First-principles data

| Crystal | Functional | Remark | Activation barrier from the separately adsorbed reactants [eV] |
|---|---|---|---|
| cyclo[C(CCH)CHCHCHCHCH](ads) + O(ads) → cyclo[C(CCH)CCHCHCHCH](ads) + OH(ads) on Mo(110) | r2SCAN+rVV10//rev-vdW-DF2 | the same calculation in rev-vdW-DF2 missed its lab check | 1.83 |
| SiCH3* + H* -> CH4* + Si* step on the Ru(0001) slab | RPBE//rev-vdW-DF2 | only an estimate, as no saddle converged | 2.22 |
| surface step CH3C(O)2CHC(CH2)O* + O* → CH3C(O)2CC(CH2)O* + OH* on the (211) face of rhodium | r2SCAN+rVV10//rev-vdW-DF2 | the same calculation in rev-vdW-DF2 missed its lab check; the slab's lower magnetic state isn't used | 1.71 |